## hydroxylated (1̄11)-oriented monoclinic HfO₂ surface with 2.3 × 10¹⁴ terminal and 2.3 × 10¹⁴ bridging OH per cm², band of the Hf-O stretch of OH bonded to two Hf (mixed with the bend of OH bonded to two Hf; the higher in wavenumber of 2 such; one mode per cell) at the reacting site before the step O-H* + O-Hf(OH)3* → (O)2Hf(OH)2* + H2O (earlier: HfCl4 binds at O-H and loses Cl as HCl, then H2O replaces the grafted group's Cl with OH, releasing HCl (three times)), 1.3 nm² cell
r²SCAN+rVV10 results
mean length of the stretching bonds: 2.080 Å
Cartesian force constant between the bond's two atoms (along the bond): 9.8 eV/Å²

## OH-terminated amorphous InGaZnO₄ (6.9 OH nm⁻²), band of the O-H stretch of weakly hydrogen-bonded OH bonded to Ga (one mode per cell) at the reacting site before the step O-H* + WF6 → O-WF5* + HF, 1.2 nm² cell
r²SCAN+rVV10 results
remark: one small patch, and a learned potential made the glass
mean length of the stretching bonds: 0.969 Å
Cartesian force constant between the bond's two atoms (along the bond): 47.1 eV/Å²
hydrogen-bond length from H to O: 2.21 Å

## bare Ru(0001), band of the antisymmetric C-H stretch of CH3 bonded to N (10 modes per cell) at the reacting site after the step Ti(NMe2)4 → Ti(NMe2)3* + NMe2*, 1.0 nm² cell
rev-vdW-DF2 results
remark: the product may have lower forms
mean length of the stretching bonds: 1.109 Å

## (101)-oriented alpha-cristobalite SiO₂ with 4.9 Q3 Si-OH surface sites per nm², band of the O-H stretch of OH bonded to Si (one mode per cell) at the reacting site before the step O-SiMe3* + ZrCp(NMe2)3 → O-Zr(C5H5)(NMe2)2* + SiMe3(NMe2) (earlier: SiMe3(NMe2) binds at O-H and loses NMe2 as HNMe2), 1.6 nm² cell
DFT (PBEsol) results
mean length of the stretching bonds: 0.975 Å

## bare Rh(111), band of the antisymmetric Ti-Cl stretch of Cl bonded to Rh and Ti (one mode per cell) at the reacting site before the step TiCl3* → TiCl2* + Cl* (earlier: TiCl4 dissociates at its bond to Cl), 1.0 nm² cell
DFT (PBEsol) results
mean length of the stretching bonds: 2.299 Å

## β-Si3N4(0001) with 6.0 NH2 and 6.0 NH per nm², band of the antisymmetric Si-C stretch of CH3 bonded to Si (mixed with the rock of CH3 bonded to Si; 2 modes per cell) at the reacting site after the step N-H* + SiMe3Cl → N-SiMe3* + HCl, 1.5 nm² cell
rev-vdW-DF2 results
remark: the product may have lower forms
mean length of the stretching bonds: 1.884 Å

## clean Mo(110), band of the N-C stretch of CH2 bonded to two Mo and N (mixed with the N-C stretch of CH3 bonded to N; one mode per cell) at the reacting site after the step NMe2* → MeN=CH2* + H* (earlier: NMe2 is adsorbed alone), 1.1 nm² cell
r²SCAN+rVV10 results
remark: the product may have lower forms
mean length of the stretching bonds: 1.444 Å
Cartesian force constant between the bond's two atoms (along the bond): 18.6 eV/Å²
share of the named motion in the band: 50 %

## hydroxylated (0001) surface of α-Al₂O₃ at a bridging OH coverage of 15.3 nm⁻², band of the Mo-Cl stretch of Cl bonded to Mo (mixed with the skeletal bend at Mo bonded to three Cl and two O; the higher in wavenumber of 2 such; 2 modes per cell) at the reacting site after the step O-MoCl4* + H2O → O-MoCl3(OH)* + HCl (earlier: MoCl5 binds at O-H and loses Cl as HCl), 1.4 nm² cell
rev-vdW-DF2 results
remark: the product may have lower forms
mean length of the stretching bonds: 2.328 Å

## (101̄0) face of AlN whose topmost Al atoms each carry one OH and whose topmost N atoms each carry one H, band of the O-H stretch of weakly hydrogen-bonded OH bonded to Al (4 modes per cell) at the reacting site before the step O-H* + MoO2Cl2 → O-MoO2Cl* + HCl, 0.9 nm² cell
DFT (PBEsol) results
mean length of the stretching bonds: 0.977 Å

## bare InP(110), band of the antisymmetric Si-C stretch of CH3 bonded to Si (mixed with the rock of CH3 bonded to Si; one mode per cell) at the reacting site after the step SiMe3(NMe2) → SiMe3* + NMe2*, 1.5 nm² cell
r²SCAN+rVV10 results
remark: the product may have lower forms
mean length of the stretching bonds: 1.871 Å
Cartesian force constant between the bond's two atoms (along the bond): 14.0 eV/Å²
share of the named motion in the band: 57 %

## clean Si₀.₅Ge₀.₅(001) (2 × 1), band of the Si-B stretch of BH2 bonded to Si (one mode per cell) at the reacting site after the step BH3(g) → BH2* + H* (at the two atoms of one dimer (bare Si and bare Si)), 2.5 nm² cell
r²SCAN+rVV10 results
remark: the product may have lower forms
mean length of the stretching bonds: 1.945 Å
Cartesian force constant between the bond's two atoms (along the bond): 13.1 eV/Å²

## clean Cu(111), band of the C-H stretch of CH bonded to two C and Cu (4 modes per cell) at the reacting site after the step RuCp2 → Ru(C5H5)* + C5H5*, 0.9 nm² cell
rev-vdW-DF2 results
remark: the product may have lower forms
mean length of the stretching bonds: 1.092 Å

## bare W(110), band of the C-C stretch of CH3 bonded to C (mixed with the C-C stretch of C bonded to three C and Ru; the lower in wavenumber of 2 such; one mode per cell) at the reacting site after the step Ru(dmbd)(CO)3 → Ru(dmbd)(CO)2* + CO* (dmbd = 2,3-dimethylbutadiene), 1.1 nm² cell
rev-vdW-DF2 results
remark: the product may have lower forms
mean length of the stretching bonds: 1.503 Å

## otherwise hydrogen-terminated Ge(110) surface, band of the Ge-H stretch of GeH bonded to three Ge (one mode per cell) beside the reacting site before the step PH3(g) → PH2* + H* (at two bonded surface atoms (bare Ge and bare Ge)), 1.4 nm² cell
DFT (PBEsol) results
mean length of the stretching bonds: 1.558 Å

## ZrO₂(1̄11) (monoclinic, hydroxylated, 4.5 bridging OH/nm²), band of the Hf-Cl stretch of Cl bonded to Hf (one mode per cell) at the reacting site before the step O-HfCl3* + H2O → O-HfCl2(OH)* + HCl (earlier: HfCl4 binds at O-H and loses Cl as HCl), 1.3 nm² cell
DFT (PBEsol) results
mean length of the stretching bonds: 2.380 Å

## bare Ir(111), band of the C-C stretch of CH3 bonded to C (one mode per cell) at the reacting site before the step Et* + H* → C2H6 (earlier: C2H6 dissociates at a bond to H), 1.0 nm² cell
r²SCAN+rVV10 results
mean length of the stretching bonds: 1.512 Å
Cartesian force constant between the bond's two atoms (along the bond): 19.0 eV/Å²